| compound | system | method | remark | bond length Ir-O [Å] | shortest bond length Ir-Ir [Å] | longest bond length Ir-Ir [Å] | bond length Ir-C (to the adsorbate) [Å] |
|---|---|---|---|---|---|---|---|
| Ir(111), with a quarter layer of O in fcc hollows (2×2) | surface Ir atom (bonded to O and 9 Ir, and to C of the adsorbate; 1.0 Å below the adsorbate-free surface's top heavy atom) beside the adsorbed product of the step Ru(EtCp)2 → Ru(EtCp)* + EtCp*, coverage 0.98 per nm² | r²SCAN+rVV10 | the product may have lower forms | 2.06 | 2.60 | 2.95 | 2.24 |